Calculated properties

compound & space group & system & functional & remark & equilibrium activation energy of diffusion by Zr vacancies, from its most stable site (Zr-rich) [eV] & equilibrium activation energy of diffusion by Zr vacancies, from its most stable site (N-rich) [eV] \\
\hline
ZrN & Fm-3m, no. 225 & dissolved W, element-rich limits at μi = μi(pure element) or where a vacancy formation energy reaches zero, other compounds neglected & RPBE on r2SCAN geometries & the same calculation in r2SCAN missed its lab check & 5.41 & 3.44 \\